Task: estimate the DFT-LDA result for Mg₇Zn in P6̄m2 (under uniaxial strain of -1% in the [11̄00] direction).
Answer: computed band gap E_g 0.00 eV